DFT results

compound; symmetry; system; theory; remark; result
Sc₃RuCo₂Sn₃; P6̄2m, No. 189; -; r2SCAN; -; net magnetic moment 0.10 μB/atom
Au₄In₅Sn₃; I4̄2m, No. 121; -; r2SCAN; -; formation energy -0.23 eV/atom
strontium zinc oxide; Pna2₁, No. 33; substitutional H impurity at the O site (site 1 of 2), 1 in 16; HSE06; doubtful: it includes the strain energy of another functional's geometry; substitution energy 5.14 eV
rock-salt titanium mononitride; Fm3̄m, No. 225; substitutional Ba impurity at the Ti site, 1 in 27; r2SCAN; -; "lattice constant a 4.290 Å; mean distance from the doped site to its 6 nearest neighbours 2.409 Å; change in volume per atom 4.124 %"
HfZr₄Zn₅; P4/mmm, No. 123; (110) face, 7.0 Å film; HSE06; -; calculated band gap 0.00 eV
HgRhF₆; R3̄, No. 148; substitutional Au impurity at the Hg site, 1 in 4; r2SCAN; -; "net spin moment of the cell 5 μB; largest spin moment on one atom 0.863 μB"
Sr₂Au₄AgGa₃; C222, No. 21; neutral antisite Ag on the Ga sublattice (4-fold site), 30-atom cell, from the pure elements; HSE06; doubtful: it includes the strain energy of another functional's geometry; formation energy 0.34 eV
Hf₂Zn₃; Cmcm, No. 63; -; HSE06; -; density of states within about 0.2 eV of the Fermi level 0.524 states/eV per atom